Calculated properties

inverse Heusler CoFe2Ge / LDA / density of states within about 0.2 eV of the Fermi level 0.543 states/eV per atom / mean Fermi velocity 3.425 10⁵ m/s / spin polarisation near the Fermi level 18.92 % / shear modulus (Hill average) 84.36 GPa / Young's modulus (Hill average) 227.4 GPa / elastic constant C11 299.4 GPa
GaMnSm [No. 129] / PBEsol / density of states within about 0.2 eV of the Fermi level 3.465 states/eV per atom / spin polarisation near the Fermi level 77.95 % / largest spin moment on one atom 5.497 μB
Bi2Lu3P [No. 164] / PBEsol / density of states within about 0.2 eV of the Fermi level 0.251 states/eV per atom
rhombohedral Bi [R-3m], +2% biaxial strain in the (10-10) plane / r2SCAN / density of states within about 0.2 eV of the Fermi level 0.087 states/eV per atom / energy relative to the unstrained cell 3.779 meV/atom / mean in-plane stress, positive in tension 0.828 GPa
ZrTaGa4 [P6/mmm] / r2SCAN-L / density of states within about 0.2 eV of the Fermi level 0.813 states/eV per atom
CPbY2 [No. 194], on the lattice of Y2SnC / PBEsol / density of states within about 0.2 eV of the Fermi level 0.410 states/eV per atom / shear modulus (Hill average) 52.34 GPa / Young's modulus (Hill average) 131.1 GPa / elastic constant C11 161.2 GPa / elastic constant C12 54.94 GPa / elastic constant C13 49.68 GPa
HfPd7 [Fm-3m], at 3 GPa / OFR2 / density of states within about 0.2 eV of the Fermi level 0.878 states/eV per atom
In2Mg5Pd [No. 139] / HSE06 (remark: doubtful) / density of states within about 0.2 eV of the Fermi level 0.358 states/eV per atom
AlRu2Ti3 [No. 123] / vdW-DF-cx / density of states within about 0.2 eV of the Fermi level 0.744 states/eV per atom
La3Pt2N3P2 [I4/mmm] / HISS / density of states within about 0.2 eV of the Fermi level 0.189 states/eV per atom
Co3Cu [No. 187] / LDA (remark: doubtful: the average over energy may be far from the value at the Fermi level itself, and can even change the other way) / density of states within about 0.2 eV of the Fermi level 0.998 states/eV per atom
AlHf5Rh4 [No. 123], at 4.5 GPa / r2SCAN / density of states within about 0.2 eV of the Fermi level 0.735 states/eV per atom